r2SCAN+rVV10 run on indium oxide bromide (InOBr) (#59) finished: G = 22.5 GPa, Young's modulus = 56.2 GPa, transverse contraction ratio = 0.25, ρ = 5.49 g/cm³, K = 27.7 GPa, universal elastic anisotropy index = 3.3
DFT-HSE06 run on RuTe8Cl2 (#15) finished: computed minimum direct energy gap = 0.73 eV, bandgap calculated with spin–orbit coupling (SOC) = 0.70 eV, computed SOC-corrected minimum direct gap = 0.72 eV